r2SCAN+rVV10 gives a bilayer of WSSe (S-W-Se from the bottom) on WSe2 with its upper layer shifted 1/6 of the cell's long diagonal from AbA AbA stacking (sites lettered from the bottom, anions in capitals, strained to a common lattice, AbA BcB is at 1/3) (remark: not checked against measurements) an energy relative to AbA BcB stacking of 46.81 meV per unit cell, an interlayer spacing between the facing atomic planes of 3.530 Å and an electrostatic potential step (vacuum above minus below) of 648.0 mV. r²SCAN predicts that a self-supporting film (orientation (10-10), thickness 0.84 nm) of MoP [No. 187] (6 atomic planes, asymmetric terminations, upper face ending in P, 300 K, conduction in the [0001] direction, site-projected within atomic spheres) has a share of the ballistic conductance (layer 1 from the top, P) of 3.8 %, a share of the ballistic conductance (layer 2 from the top, Mo) of 33.8 %, a share of the ballistic conductance (layer 3 from the top, P) of 2.0 %, a share of the ballistic conductance (layer 4 from the top, Mo) of 17.5 %, a share of the ballistic conductance (layer 5 from the top, P) of 2.1 % and a share of the ballistic conductance (layer 6 from the top, Mo) of 40.8 %.